Calculated properties

1. CsLiPuBr₆ in P3̄1c, No. 163: r²SCAN+U nearest-neighbour bond length d(Pu–Br) 2.77 Å, nearest-neighbour bond length d(Li–Br) 2.78 Å, nearest-neighbour bond length d(Cs–Br) 3.64 Å
2. SrCuAlSi₂ in I4̄m2, No. 119: r2SCAN shortest Si–Si distance 2.43 Å, nearest-neighbour bond length d(Al–Si) 2.51 Å, nearest-neighbour bond length d(Cu–Si) 2.51 Å, nearest-neighbour bond length d(Sr–Si) 3.24 Å
3. Fe2AsP in Pmc21: r2SCAN nearest-neighbour bond length d(Fe–P) 2.23 Å, nearest-neighbour bond length d(Fe–As) 2.33 Å
4. Na₃AmBr₆ in R3, No. 146: r²SCAN+rVV10 nearest-neighbour bond length d(Am–Br) 2.86 Å, nearest-neighbour bond length d(Na–Br) 2.89 Å
5. Cs₃BiO₃ in P2₁3, No. 198: r²SCAN+rVV10 nearest-neighbour bond length d(Bi–O) 2.06 Å, nearest-neighbour bond length d(Cs–O) 2.85 Å
6. Ba₂MgAu₄Al₃ in P4̄m2, No. 115: r2SCAN nearest-neighbour bond length d(Au–Al) 2.65 Å, nearest-neighbour bond length d(Mg–Au) 2.73 Å, nearest-neighbour bond length d(Ba–Au) 3.49 Å
7. Na₆Ca₃Mn(CO₃)₆F₂ in P1, No. 1: r²SCAN+U nearest-neighbour bond length d(C–O) 1.27 Å, nearest-neighbour bond length d(Mn–O) 2.10 Å, nearest-neighbour bond length d(Ca–F) 2.21 Å, nearest-neighbour bond length d(Na–F) 2.29 Å, nearest-neighbour bond length d(Na–O) 2.31 Å, nearest-neighbour bond length d(Ca–O) 2.32 Å
8. ordered TlSn₀.₅Ge₀.₅I₃ in P4mm, No. 99: r²SCAN+rVV10 nearest-neighbour bond length d(Ge–I) 2.68 Å, nearest-neighbour bond length d(Sn–I) 2.94 Å, nearest-neighbour bond length d(Tl–I) 3.55 Å
9. ordered RbCaSb₀.₅P₀.₅ in P4mm, No. 99: r²SCAN+rVV10 nearest-neighbour bond length d(Ca–P) 2.91 Å, nearest-neighbour bond length d(Ca–Sb) 3.12 Å, nearest-neighbour bond length d(Rb–Sb) 3.54 Å, nearest-neighbour bond length d(Rb–P) 3.61 Å
10. NbCo₉Al₂ in P4/mmm, No. 123: r2SCAN nearest-neighbour bond length d(Co–Al) 2.45 Å, shortest Co–Co distance 2.45 Å, nearest-neighbour bond length d(Nb–Co) 2.54 Å
11. K3Sr2UO6 in C2/m: r²SCAN+U nearest-neighbour bond length d(U–O) 2.18 Å, nearest-neighbour bond length d(Sr–O) 2.53 Å, nearest-neighbour bond length d(K–O) 2.73 Å
12. La₄YSc in Cmmm, No. 65: r2SCAN nearest-neighbour bond length d(La–Sc) 3.66 Å, nearest-neighbour bond length d(La–Y) 3.66 Å
13. ZrCo₂Ga₃ in Cmcm, No. 63: r2SCAN nearest-neighbour bond length d(Co–Ga) 2.35 Å, nearest-neighbour bond length d(Zr–Co) 2.83 Å
14. Mg3Pd12Bi in P4/mmm: r2SCAN nearest-neighbour bond length d(Mg–Pd) 2.76 Å, shortest Pd–Pd distance 2.76 Å, nearest-neighbour bond length d(Pd–Bi) 2.83 Å
15. V₂CS in P6₃/mmc, No. 194: r2SCAN nearest-neighbour bond length d(V–C) 2.06 Å, nearest-neighbour bond length d(V–S) 2.46 Å
16. RbNaAt2 in R-3m: r²SCAN+rVV10 nearest-neighbour bond length d(Na–At) 3.35 Å, nearest-neighbour bond length d(Rb–At) 3.69 Å
17. Rb₄BeH₆ in Cm, No. 8: r2SCAN nearest-neighbour bond length d(Be–H) 1.46 Å, nearest-neighbour bond length d(Rb–H) 2.68 Å
18. SnSb2F8 in C2/m: r²SCAN+rVV10 nearest-neighbour bond length d(Sb–F) 2.01 Å, nearest-neighbour bond length d(Sn–F) 2.29 Å
19. CaLa₃C in P2₁/c, No. 14: r2SCAN nearest-neighbour bond length d(La–C) 2.47 Å, shortest Ca–Ca distance 3.84 Å
20. C₈H₈Cl₂CuN₄O₈ in C2/c, No. 15: r²SCAN+rVV10 nearest-neighbour bond length d(C–H) 1.08 Å, nearest-neighbour bond length d(C–N) 1.34 Å, nearest-neighbour bond length d(O–Cl) 1.44 Å, nearest-neighbour bond length d(Cu–N) 2.04 Å
21. Ba13Bi11O36 in P-1: r2SCAN nearest-neighbour bond length d(Bi–O) 2.04 Å, nearest-neighbour bond length d(Ba–O) 2.48 Å
22. Na₂AgMgBr₅ in Cmc2₁, No. 36: r²SCAN+rVV10 nearest-neighbour bond length d(Ag–Br) 2.59 Å, nearest-neighbour bond length d(Mg–Br) 2.64 Å, nearest-neighbour bond length d(Na–Br) 2.91 Å
23. LaCuSi₃ in I4mm, No. 107: r2SCAN nearest-neighbour bond length d(Cu–Si) 2.41 Å, nearest-neighbour bond length d(La–Si) 3.18 Å
24. YSc₃ in Pmmn, No. 59: r2SCAN shortest Sc–Sc distance 3.29 Å, nearest-neighbour bond length d(Y–Sc) 3.37 Å